DFT results

[LDA] ordered Ga₀.₅Al₀.₅N in I4̄2d, #122, biaxial ε_∥ = +1.6%, (100) plane: calculated smallest direct gap = 2.847 eV
[r2SCAN+SOC] TiRuCu in I4mm, #107: volume = 14 Å³ per atom